When an O atom (bonded to 2 In and 1 Zn at 1.93 to 2.07 Å) in a-InGaZnO (In:Ga:Zn = 4:2:3) (defect-free, quenched sample 5) is calculated with r²SCAN (remark: such values missed their lab check; a learned potential made the glass; the sign means little, as η is near 1), the quadrupole coupling C_Q of ¹⁷O is 3.51 MHz and the field-gradient asymmetry η is 0.92.